[r2SCAN] SnSi₃CGe₃ [Pm], +3% biaxial strain parallel to (001): density of states within about 0.2 eV of the Fermi level = 0.115 states/eV per atom, energy relative to the unstrained cell = 18.27 meV/atom, mean in-plane stress, positive in tension = 4.750 GPa